DFT results

When Ca4Mn2O7 (Cmce) (T/K = 300) is calculated with r²SCAN+U, the intragranular κ_lat along the a axis (grain size 100 nm) is 2.9 W m⁻¹ K⁻¹, the lattice contribution to the thermal conductivity along b within one grain of size 100 nm is 2.0 W m⁻¹ K⁻¹ and the lattice thermal conductivity along the c axis within a single 100 nm grain is 2.5 W m⁻¹ K⁻¹.
We ran r²SCAN+rVV10 on In2GeTe (I-42d) (T/K = 300) and found that its intragranular κ_lat along the a axis (grain size 100 nm) is 3.0 W m⁻¹ K⁻¹, its lattice contribution to the thermal conductivity along b within one grain of size 100 nm is 3.0 W m⁻¹ K⁻¹ and its lattice thermal conductivity along the c axis within a single 100 nm grain is 2.4 W m⁻¹ K⁻¹.
We ran r²SCAN+rVV10 on CsTbCdSe3 (Cmcm) (at 300 K) and found that its intragranular κ_lat along the a axis (grain size 100 nm) is 1.6 W m⁻¹ K⁻¹, its lattice contribution to the thermal conductivity along b within one grain of size 100 nm is 0.48 W m⁻¹ K⁻¹ and its lattice thermal conductivity along the c axis within a single 100 nm grain is 1.1 W m⁻¹ K⁻¹.
When Co2TeO6 (P42/mnm) (T/K = 300) is calculated with r²SCAN+U, the intragranular κ_lat along the a axis (grain size 100 nm) is 19 W m⁻¹ K⁻¹, the lattice contribution to the thermal conductivity along b within one grain of size 100 nm is 19 W m⁻¹ K⁻¹ and the lattice thermal conductivity along the c axis within a single 100 nm grain is 26 W m⁻¹ K⁻¹.